Simulation summary

## ordered Sn0.5Ge0.5 (space group #216), P = 4 GPa
PET-OMat-S (machine-learned potential) results
V/N: 27.9 Å3/atom

## elpasolite CLLC
SCAN results
remark: doubtful: it includes the strain energy of another functional's geometry
heat of formation: -2.47 eV atom⁻¹

## Cd7Si (space group P4/mmm), +1% uniaxial strain along [001]
PBE results
density of electronic states g(E) within roughly 0.2 eV on either side of the Fermi level: 0.355 states/eV per atom

## ordered Ge0.25Si0.75O2 (space group #150), P321 ordering, 50% unlike pairs
r²SCAN results
heat of formation: -2.71 eV atom⁻¹

## SrSnHf2O6 (space group P4/mmm)
PBE results
V/N: 14.2 Å3/atom

## aluminum niobate (space group #14), P = 3 GPa
PBEsol results
a: 4.796 Å
b-axis lattice constant: 4.848 Å
unit-cell parameter c: 4.803 Å
theoretical density: 5.471 g/cm³
nearest-neighbor distance averaged over all atoms: 1.909 Å
distance from oxygen to the closest atom in its first coordination shell: 1.863 Å

## cubic perovskite cesium cadmium chloride
PBE results
direction-averaged hole mass mh (harmonic mean): 0.579 m_0

## Al2PAs (space group R3m)
PBEsol results
bulk modulus: 79 GPa